Computed values

Q: What does detailed balance with unit sticking on r2SCAN+rVV10//rev-vdW-DF2 give for CH3C(CH2)NH2(ads) on NiAl(110) with Al/Ni termination (remark: the same calculation in rev-vdW-DF2 missed its lab check on binding energies)?
A: The log10(kd/s⁻¹) for desorption at 200 °C is 6.9, the log10(kd/s⁻¹) for desorption at 300 °C is 8.6 and the log10(kd/s⁻¹) for desorption at 400 °C is 9.7.

Task: estimate the detailed balance with unit sticking on rev-vdW-DF2 result for cyclopentadiene adsorbed on Al/Sc-terminated Al3Sc(111) (remark: this method missed its lab check on binding energies).
Answer: log10(kd/s⁻¹) for desorption at 200 °C 5.1, log10(kd/s⁻¹) for desorption at 300 °C 7.3 and log10(kd/s⁻¹) for desorption at 400 °C 8.8

Q: What does detailed balance with unit sticking on optB88-vdW//rev-vdW-DF2 give for MoO2Br2 on Mo/N-terminated β-Mo2N(001) (remark: the same calculation in rev-vdW-DF2 missed its lab check on binding energies)?
A: The log10(kd/s⁻¹) for desorption at 200 °C is -39.3, the log10(kd/s⁻¹) for desorption at 300 °C is -29.2 and the log10(kd/s⁻¹) for desorption at 400 °C is -22.1.

Task: estimate the detailed balance with unit sticking on RPBE//rev-vdW-DF2 result for adsorbed SiH4 on the Mo–Si-terminated t-MoSi2(110) surface (t = tetragonal) (remark: the same calculation in rev-vdW-DF2 missed its lab check on binding energies).
Answer: log10(kd/s⁻¹) for desorption at 200 °C 9.0, log10(kd/s⁻¹) for desorption at 300 °C 10.2 and log10(kd/s⁻¹) for desorption at 400 °C 10.9